Calculated properties

Q: What does DFT-LDA give for Ba2Sr2SbBr5 (Immm) (remark: doubtful: it includes the strain energy of another functional's geometry)?
A: The ΔE_mix vs. C2/m Sr4SbBr5 and C2/m Ba4SbBr5 is -25.45 meV/atom.